With rev-vdW-DF2, we obtain for Zr substituting for one Al atom in the top layer of Al/Ni-terminated NiAl(110) a height of the zirconium atom over the uppermost atoms of the pristine surface of 0.25 Å, a Zr displacement from the ideal lattice site of 0.25 Å, a minimum Zr–Ni interatomic distance of 2.60 Å, a minimum Zr–Al interatomic distance of 2.95 Å, a q_Bader(Zr) of 1.31 e and a Δr_max (host atoms) of 0.11 Å.